Calculated properties

LaYO3 [P-3m1], Cl at the O position (Cl_O) (next to 4 Y), substituted fraction x = 1/18; r²SCAN+D3(BJ)-ATM (remark: doubtful: it includes the strain energy of another functional's geometry); substitution energy 5.04 eV
Ir2Co3 [Immm]; PET-OMat-S (machine-learned potential); minimum optical phonon frequency ω_min at the Γ point (imaginary modes negative) 115.3 cm^-1
K4ZnP2 [R-3m], (11-20) surface, 8.4 Å film; r²SCAN; calculated Eg (direct) 0.618 eV
6R-TaSe2; MACE-MPA-0 (machine-learned potential) (remark: doubtful: it includes the strain energy of another functional's geometry); E_f -0.79 eV/atom
Cu2ZnGeSe4 [I-4]; MACE-MPA-0 (machine-learned potential); K0 58 GPa
Sc3CoC4 [Immm], (1 0 0) slab, film 8.5 angstroms in thickness; PW91; workfunction 3.37 eV
TiPtSi [F-43m], Co at the Pt position (Co_Pt), substituted fraction x = 1/8; GGA-PBE; lattice parameter a 5.857 Å; ⟨dNN⟩ (dopant site, 8-fold coordination) 2.431 Å; relative change in volume per atom -1.909 %
orthorhombic InS, (0 1 0) slab, film 10.7 angstroms in thickness; GGA-PBEsol; average nearest-neighbor distance 2.569 Å; geometric slab thickness excluding atomic radii 7.980 Å; shortest interatomic distance d_min 2.528 Å
Mg3ICl5 [P31m], neutral native Cl interstitial (Cl_i), 27 atoms/cell; r²SCAN+D3(BJ); total spin moment per cell 1 μB; largest local spin magnetic moment μ_spin 0.435 μB
YAl2 [I41/amd]; GGA-PBE (remark: doubtful); average DOS within approximately ±0.4 eV of the Fermi level 0.521 states/eV per atom
Fe2Co3Ni3 [P4mm], Pt at the Co position (Pt_Co) (next to 4 Co, 4 Fe and 4 Ni), Pt doping level: 16.7%; GGA-PBEsol; lattice parameter a 3.527 Å; unit-cell parameter c 7.015 Å; ⟨dNN⟩ (dopant site, 12-fold coordination) 2.523 Å; relative change in volume per atom 3.333 %
ilmenite-type MgTiO3, (11-20) slab, film 10.2 angstroms in thickness; GGA-PBE; γ_surf 1.23 J/m^2
MoReS2Te2 [Imm2], neutral native Te interstitial (Te_i), 24 atoms/cell; LDA; average DOS within approximately ±0.4 eV of the Fermi level 0.343 states/eV per atom
SnSiO4 [C2]; PBE+D3(BJ); CBM effective mass 0.62 m_e
ordered W0.5Mo0.5O3 [Pmc2_1]; rev-vdW-DF2; average volume per atom 12.7 A^3/atom
2H-GaAs; PET-MAD-S 1.6 (machine-learned potential); single-crystal elastic constant C44 33.18 GPa
Ti4CN3 [Cmmm], neutral N vacancy (site 2 of 2), 32-atom cell, from the pure elements; GGA-PBEsol; formation enthalpy 2.60 eV
D024 HfPd3, neutral Pd-on-Hf antisite defect (Pd_Hf) (site 2 of 2), 32-atom supercell, Hf-rich conditions; GGA-PBEsol; formation enthalpy 4.63 eV
NiCu5 [Cmmm], (010) surface, 5.3 Å film; GGA-PBEsol; γ_surf 1.82 J/m^2
PtNiGe [Pmmn]; MACE-MPA-0 (machine-learned potential); E_f -0.28 eV/atom
Sb2S3 [R-3m], two-dimensional structure, 2-layer stack; PBE+D3(BJ); reciprocal of the direction-averaged inverse hole effective mass 0.818 m_e
Bi2Te3 [R-3m], two-dimensional structure, 3-layer stack; vdW-DF-cx; EA 4.40 eV [experiment: Bi2Te3 (R-3m): electron affinity = 5.2 eV]
ordered SnS1.5Se0.5, two-dimensional structure; r²SCAN; EA 5.17 eV
Au5CuSn6 [P-3m1], Pd at the Au position (Pd_Au) (site 2 of 3), Pd doping level: 6.67%; GGA-PBE; lattice parameter a 4.349 Å; unit-cell parameter c 16.68 Å; ⟨dNN⟩ (dopant site, 8-fold coordination) 2.818 Å; relative change in volume per atom -0.965 %